Compound & Symmetry & Method & Mean separation ⟨d⟩ between indium and its 11 closest neighbors [Å] \\
\hline
Mg2InCuAl3Ge2 & Amm2 & r²SCAN & 3.019 \\